Simulation summary

Within harmonic transition-state theory on rev-vdW-DF2, the reaction cod* → cyclo[CH2CH2CHCHCH2CHCHCH]* + H* on Rh(211) (cod: 1,5-cyclooctadiene) (remark: this method missed its lab check on barriers) is found to have a log10 of the forward rate constant in s⁻¹ (200 °C) of 10.2, a log10 of the forward rate constant in s⁻¹ (300 °C) of 10.6, a log10 of the forward rate constant in s⁻¹ (400 °C) of 10.9, a log10 of the backward rate constant in s⁻¹ (300 °C, per site at unit coverages) of 6.1 and a log10 of the reaction probability per collision from the gas (300 °C) of 0.0.
Within harmonic transition-state theory on RPBE//rev-vdW-DF2, the reaction Al(CH3CH(CH2)CH3)* + H* → Al* + CH3CH(CH3)CH3* on Al-terminated RuAl(100) (remark: a lower minimum lies just before the saddle) is found to have a log10 of the forward rate constant in s⁻¹ (200 °C, per site at unit coverages) of -0.1, a log10 of the forward rate constant in s⁻¹ (300 °C, per site at unit coverages) of 2.2 and a log10 of the forward rate constant in s⁻¹ (400 °C, per site at unit coverages) of 3.9.